formula & system & theory & remark & result \\
\hline
hydroxylated monoclinic ZrO$_{2}$(001) (bridging OH density 7.5 nm⁻²) & band of the bend of OH bonded to two Zr (mixed with the antisymmetric Zr-O stretch of OH bonded to two Zr; the 4th highest in wavenumber of 4 such; one mode per cell) at the reacting site after the step O-H* + HfCl4 → O-HfCl3* + HCl, A$_{cell}$ = 1.1 nm² & r2SCAN+rVV10 & not checked against measurements; the product may have lower forms; less sure, as it couples to atoms that were held & absolute IR intensity A per cell (E-field perpendicular to the surface) 3.1 km/mol \\
the gas-phase protolysis WF3I3 + HI → WF2I4 + HF & - & ωB97X-D3(BJ) & - & Δ$_{r}$S(298 K, 1 bar) -10.4 J/(mol K); ΣZPE(products) − ΣZPE(reactants) 6.3 kJ/mol \\
Si$_{3}$H$_{8}$* → SiH$_{3}$SiHSiH$_{3}$* + H* on Co/Si-terminated CoSi(100) with 2.6 acac per nm² & 1.56 nm² cell, acac: acetylacetonate & rev-vdW-DF2 & not checked against measurements; an adsorbate has partly split; it may split as it lands & reaction energy for separately adsorbed reactants and products -0.17 eV \\
formation of HCO* and OH* from HCOOH* on molybdenum (110) precovered with PF$_{3}$ at an areal density of 3.6 × 10¹⁴ cm⁻² & lateral cell area: 1.12 nm² & harmonic transition-state theory on RPBE//rev-vdW-DF2 & - & lg(k$_{fwd}$/s⁻¹) at 200 °C 11.8; lg(k$_{fwd}$/s⁻¹) at 300 °C 12.1; lg(k$_{fwd}$/s⁻¹) at 400 °C 12.3; log10 of the reverse rate constant in s⁻¹ at 300 °C, per site at unit coverages -3.7 \\
amorphous InGaZnO4 of low density (4.75 g/cm³) & O atom (of a hydroxyl; neighbours Zn at 1.98 Å (which has 4 O), Zn at 2.10 Å (3 O), In at 2.54 Å (6 O); H at 0.966 Å; 0.97 Å from the defect) at interstitial H (charge -1; as a hydroxyl; nearest metals Zn at 2.6 Å, Zn at 2.7 Å, In at 3.0 Å, Ga at 3.5 Å and In at 3.8 Å) & HSE06 on r2SCAN geometries & such values missed their lab check; a learned potential made the glass; the structure isn't a minimum in HSE06; metals trap two of the electrons, and in HSE06 such forms are almost never as stable as charge +1; includes a lasting rearrangement of the glass & C_Q (e²qQ/h) of ¹⁷O -6.53 MHz; EFG tensor asymmetry 0.30 \\
2×1-reconstructed (100) face of silicon with one hydrogen atom chemisorbed on every dimer atom & band of the C-C stretch of CH3 bonded to C (the 3rd highest in wavenumber of 3 such; 2 modes per cell) at the reacting site after the step Si-H* + Mo(NtBu)2(NMe2)2 → Si-Mo(NtBu)2(NMe2)* + HNMe2, A$_{cell}$ = 1.2 nm² & rev-vdW-DF2 & not checked against measurements; the product may have lower forms & absolute IR intensity A per cell (E-field perpendicular to the surface) 0.2 km/mol \\
a-HfO$_{2}$ on a-Al$_{2}$O$_{3}$ & Hf atom (bonded to 5 O at 2.03 to 2.76 Å; 1.8 Å from the defect's centre; 0.5 Å into the amorphous HfO2 from the interface) at an O vacancy (charge -2; 0.5 Å into the amorphous HfO2 from the interface) in a stack & r2SCAN ΔSCF on HSE06 geometries & atoms' shifts narrowly missed their lab check; one small model of the interface; includes a wider rearrangement of the stack; the frozen core made Hf's shifts 21% too large in test molecules & ΔBE(Hf 4f) vs. the interior mean of defect-free amorphous HfO$_{2}$ -1.02 eV \\
coherent Si$_{0.5}$Ge$_{0.5}$/Si(001) heterostructure with Si$_{0.5}$Ge$_{0.5}$ strained to the substrate & Si atom (bonded to 2 Si at 2.33 to 2.35 Å and 2 Ge at 2.39 to 2.42 Å; 3.9 Å from the defect's centre; 4.8 Å into the Si0.5Ge0.5 from the interface) at a Si vacancy (charge 0; 7.7 Å into the Si0.5Ge0.5 from the interface) in a stack & HSE06 ΔSCF & atoms' shifts narrowly missed their lab check; one small model of the interface; the frozen core made Si's shifts 12% too large in test molecules & defect-induced shift in the Si 2p binding energy of the same atom -0.14 eV \\
reaction Al(C2H5)(Cp)* → Al(Cp)* + C2H5* on Al/Co-terminated CoAl(110) & - & harmonic transition-state theory on rev-vdW-DF2 & this method missed its lab check on barriers; an adsorbate's ring lies on the surface, and has nearly left its metal & lg(k$_{fwd}$/s⁻¹) at 200 °C 1.1; lg(k$_{fwd}$/s⁻¹) at 300 °C 2.9; lg(k$_{fwd}$/s⁻¹) at 400 °C 4.2 \\
isolated Si adatom on Pt(111) & - & transition-state theory on RPBE with r2SCAN+rVV10's prefactor & the same calculation in r2SCAN+rVV10 missed its lab check on barriers & rate constant k$_{hop}$(25 °C) per path, easiest direction 1.5e+07 s⁻¹; rate constant k$_{hop}$(100 °C) per path, easiest direction 1.9e+08 s⁻¹; rate constant k$_{hop}$(250 °C) per path, easiest direction 3.6e+09 s⁻¹; rate constant k$_{hop}$(400 °C) per path, easiest direction 1.8e+10 s⁻¹ \\
reaction SiCl$_{3}$* → SiCl$_{2}$* + Cl* on Ni-terminated δ-Ni$_{2}$Si(100) (axes b < a < c) precovered with 13.4 Si per nm² & lateral cell area: 1.05 nm² & harmonic transition-state theory on rev-vdW-DF2 & this method missed its lab check on clean surfaces' barriers; the surface itself rearranges; the barrier may be too high, as the path starts above the reactants' lowest state; the saddle has no imaginary mode on a rigid slab & lg(k$_{fwd}$/s⁻¹) at 200 °C 6.3; lg(k$_{fwd}$/s⁻¹) at 300 °C 7.3; lg(k$_{fwd}$/s⁻¹) at 400 °C 8.1 \\
fluorinated m-ZrO$_{2}$($\bar{1}$11), F areal density 18.0 × 10¹⁴ cm⁻² & reaction Zr(NH2)* + 3 F* → Zr vacancy + ZrF3(NH2)(g) at a top Zr atom (originally bonded to 6 F; already out on the surface, 6.4 Å from its lattice site), for a reconstructed variant of the surface, lateral cell area 1.33 nm² & r2SCAN+rVV10 & not checked against measurements; includes a rearrangement of the surface; the surface has many rebuilt forms, and lower ones may exist; the surface is metastable, as it has a lower form & energy change on desorption of the etch product 3.04 eV \\